{"compound": "Hf4ZnN2", "space_group": "P63/mmc", "method": "r²SCAN", "ΔH_f [eV/atom]": -1.2}
{"compound": "Ag4Ga", "space_group": "P21/m", "system": "spin-orbit: if heavy", "method": "isotropic Eliashberg theory in r2SCAN", "r2SCAN superconducting transition temperature from isotropic Eliashberg theory including any spin-orbit correction [K]": 0.1}
{"compound": "PbSe", "space_group": "Cmcm", "observed": "PbSe (rocksalt, Fm-3m): smallest direct gap 0.29 eV (300 K)", "method": "HSE06", "computed lowest direct bandgap [eV]": 1.33}
{"compound": "Sc5AsSe4", "space_group": "Immm", "method": "r²SCAN", "ΔH_f [eV/atom]": -1.8}
{"compound": "Cd2ZnTe3", "space_group": "Imm2", "method": "HSE06", "atomic volume [Å^3/atom]": 33}
{"compound": "CsAgCl4", "space_group": "C2/c", "method": "HSE06", "computed lowest direct bandgap [eV]": 2.19}
{"compound": "MgTeO4", "space_group": "P21/c", "method": "r2SCAN+rVV10", "net magnetic moment μ [μB per atom]": 0.0}
{"compound": "GeSiO3", "space_group": "R-3", "method": "derived from AMSET without the carriers' screening of phonons (r2SCAN's bands fitted to HSE06's, with spin-orbit coupling), and from the phonons' Boltzmann equation (r2SCAN+rVV10)", "peak p-type ZT at 900 K with the lattice thermal conductivity scaled from 300 K": 0.0125}
{"compound": "Ti3Ni13", "space_group": "P4/mmm", "method": "PBEsol", "calculated density [g cm⁻³]": 8.52, "decomposition energy ΔE_d (compound minus competing phases) [meV atom⁻¹]": 22, "total DOS at the Fermi energy [per eV per atom]": 0.84}
{"compound": "TiCo6Ni", "space_group": "Fm-3m", "method": "r2SCAN, with independent particles", "film k at 365 nm": 3.10, "film RI at 365 nm": 2.44}
{"compound": "ZrNi2Si2", "space_group": "I4/mmm", "method": "r²SCAN", "calculated density [g cm⁻³]": 6.48, "decomposition energy ΔE_d (compound minus competing phases) [meV atom⁻¹]": -43, "atomization energy per atom [eV/atom]": 5.71, "total DOS at the Fermi energy [per eV per atom]": 0.51}
{"compound": "ErSiO", "space_group": "R-3m", "method": "r2SCAN+rVV10, under hydrostatic pressure", "B (hydrostatic compression) [GPa]": 122}
{"compound": "LaHg2", "space_group": "P6/mmm", "method": "r2SCAN+D4", "G [GPa]": 26, "elastic modulus (E) [GPa]": 68}
{"compound": "K2Sb4O11", "space_group": "C2/m", "system": "temperature: 300, mass of: K, mass: 132.9", "method": "Boltzmann equation in r2SCAN, with K's mass set to 132.9", "relative coherence contribution to the lattice thermal conductivity at 300 K (BTE, r2SCAN, one element's mass changed) [%]": 28.72, "Γ_4ph/Γ_total of heat-carrying phonons at 300 K (r2SCAN, BTE, mass of one element changed) [%]": 15.1, "phonon mean free path at 50% cumulative lattice thermal conductivity at 300 K (BTE, r2SCAN, one element's mass changed) [nm]": 2.7, "BTE-calculated LTC along the a axis at 300 K using r2SCAN with one element assigned a different mass [W/(m K)]": 0.85, "b-direction κ_ph at 300 K from the Peierls–Boltzmann equation at the r²SCAN level, with one element assigned a different atomic mass [W/(m K)]": 1.34, "κ_L along c at 300 K (r2SCAN BTE, mass of one atomic species changed) [W/(m K)]": 1.26}
{"compound": "ZnBe2Te3", "space_group": "Cc", "method": "HSE06", "lattice thermal conductivity along the most conductive direction at 300 K from the Boltzmann transport equation with HSE06 [W/(m K)]": 18.97, "increase in lattice thermal conductivity on isotopic purification at 300 K (HSE06) [%]": 7.95}
{"compound": "Rb2Ba(CO3)2", "space_group": "R-3m", "method": "r²SCAN", "G [GPa]": 15, "elastic modulus (E) [GPa]": 41}